Simulation summary

Task: estimate the HSE06 result for In₄B₄P₂Sb₃As₃ (Fmm2, orthorhombic) (remark: doubtful: it includes the strain energy of another functional's geometry).
Answer: mixing energy relative to In₂B₂PSb₃ and In₂B₂PAs₃ in the P-4m2 structure -4.043 meV atom⁻¹